hydroxylated m-HfO2(001) with 7.6 bridging OH/nm², band of the antisymmetric Si-C stretch of CH3 bonded to Si (mixed with the rock of CH3 bonded to Si; one mode per cell) at the reacting site after the step O-H* + SiMe3(NMe2) → O-SiMe3* + HNMe2, 1.1 nm² supercell by rev-vdW-DF2 (remark: the product may have lower forms) => mean length of the stretching bonds 1.879 Å
amorphous SiO2 surface model (OH coverage = 4.1 nm⁻²), band of the Si-C stretch of CH3 bonded to Si (mixed with the skeletal bend at Si bonded to C, two N and O; one mode per cell) at the reacting site after the step O-H* + SiMe2(NMe2)2 → O-SiMe(NMe2)2* + CH4, 1.5 nm² supercell by rev-vdW-DF2 (remark: one small patch, and a learned potential made the glass; the product may have lower forms) => mean length of the stretching bonds 1.861 Å
H-terminated Si(110) (apart from the reaction site), band of the symmetric Si-H stretch of SiH2 bonded to C and Si (one mode per cell) at the reacting site before the step SiH2CH3* → SiH* + CH4(g) (at two bonded surface atoms (Si-SiH2CH3 and Si-H)), 1.3 nm² supercell by rev-vdW-DF2 => mean length of the stretching bonds 1.497 Å
β-Si3N4(0001) surface terminated with 6.0 NH2 and 6.0 NH per nm², band of the antisymmetric N-H stretch of NH2 bonded to Si (one mode per cell) at the reacting site before the step N-MoF5* + NH3 → N-MoF4(NH2)* + HF (earlier: MoF6 binds at N-H and loses F as HF; one surface proton had also moved), 1.5 nm² supercell by r²SCAN+rVV10 => mean length of the stretching bonds 1.012 Å, Cartesian force constant between the bond's two atoms (along the bond) 41.8 eV/Å²